Calculated properties

formula, space group, system, theory, E_g used (HSE06+SOC) [eV]
rhombohedral Sn3Te5Zn2, R3m, "temperature: 600, bands: hse06, carriers: electrons, doping: 19", r2SCAN's bands fitted to HSE06's (with spin-orbit coupling), 0.43
γ-In2Se3, P61, -, r2SCAN's bands fitted to HSE06's (with spin-orbit coupling), 1.86
MgSb2, I4122, "temperature: 600, bands: hse06, carriers: electrons, doping: 19", r2SCAN's bands fitted to HSE06's (with spin-orbit coupling), 1.27
monoclinic Ag2HgP8, P21/c, "temperature: 300, bands: hse06, carriers: holes, doping: 19", r2SCAN's bands fitted to HSE06's (with spin-orbit coupling), 1.35
monoclinic GeSnTe2, Cm, "temperature: 900, bands: hse06, carriers: electrons, doping: 19", r2SCAN's bands fitted to HSE06's (with spin-orbit coupling), 0.58
alpha-tin selenide, -, "temperature: 600, bands: hse06, carriers: electrons, doping: 19", r2SCAN's bands fitted to HSE06's (with spin-orbit coupling), 0.36
alpha-MgH2, P42/mnm, "temperature: 300, bands: hse06, carriers: electrons, doping: 19", r2SCAN's bands fitted to HSE06's (with spin-orbit coupling), 4.85
monoclinic ScSe2Te2Y, P21/c, "temperature: 600, bands: hse06, carriers: electrons, doping: 19", r2SCAN's bands fitted to HSE06's (with spin-orbit coupling), 0.92
Hg2Se5, C2, "temperature: 600, bands: hse06, carriers: electrons, doping: 19", r2SCAN's bands fitted to HSE06's (with spin-orbit coupling), 1.67
rhombohedral CaSb2Te4, R-3m, -, r2SCAN's bands fitted to HSE06's (with spin-orbit coupling), 0.53
monoclinic As2SeTe2, P21/c, "temperature: 600, bands: hse06, carriers: electrons, doping: 19", r2SCAN's bands fitted to HSE06's (with spin-orbit coupling), 0.97
In2Te3S2, C2/m, "temperature: 300, bands: hse06, carriers: electrons, doping: 19", r2SCAN's bands fitted to HSE06's (with spin-orbit coupling), 1.20
Sn3TeSe2, Pnma, "temperature: 600, bands: hse06, carriers: electrons, doping: 19", r2SCAN's bands fitted to HSE06's (with spin-orbit coupling), 0.74
monoclinic Cu4MgNb2Te8, C2, "temperature: 600, bands: hse06, carriers: holes, doping: 19", r2SCAN's bands fitted to HSE06's (with spin-orbit coupling), 1.35
monoclinic Sc3Se4Te2Tl3, C2/m, "temperature: 900, bands: hse06, carriers: electrons, doping: 19", r2SCAN's bands fitted to HSE06's (with spin-orbit coupling), 0.85
cubic Te2Zn, Pa-3, "temperature: 600, bands: hse06, carriers: electrons, doping: 19", r2SCAN's bands fitted to HSE06's (with spin-orbit coupling), 0.83
tetragonal Ga2GeS, I-42d, "temperature: 900, bands: hse06, carriers: holes, doping: 19", r2SCAN's bands fitted to HSE06's (with spin-orbit coupling), 1.45
monoclinic AsMg2P3Sn2, C2, -, r2SCAN's bands fitted to HSE06's (with spin-orbit coupling), 1.89
triclinic KSb2Se4, P-1, -, r2SCAN's bands fitted to HSE06's (with spin-orbit coupling), 1.59
rhombohedral SSb2Te2, R3m, "temperature: 300, bands: hse06, carriers: holes, doping: 19", r2SCAN's bands fitted to HSE06's (with spin-orbit coupling), 0.50
tetragonal AgCuGeMgTe4, I-4, "temperature: 900, bands: hse06, carriers: holes, doping: 19", r2SCAN's bands fitted to HSE06's (with spin-orbit coupling), 0.88
orthorhombic indium monosulfide, Pbca, "temperature: 600, bands: hse06, carriers: holes, doping: 19", r2SCAN's bands fitted to HSE06's (with spin-orbit coupling), 2.65
monoclinic Cu2GeTe4Zn, Pc, "temperature: 600, bands: hse06, carriers: holes, doping: 19", r2SCAN's bands fitted to HSE06's (with spin-orbit coupling), 0.60
monoclinic I2SnSr3, C2/c, -, r2SCAN's bands fitted to HSE06's (with spin-orbit coupling), 0.67